DFT results

Mo(111) slab with a SiH adsorbate layer, 1.2 nm² surface supercell by optB88-vdW//rev-vdW-DF2 -> mean formation energy per adsorbate (13.3 per nm², against SiH4(g) and H2(g)) -1.15 eV, mean formation energy per adsorbate (14.1 per nm², against SiH4(g) and H2(g)) -1.05 eV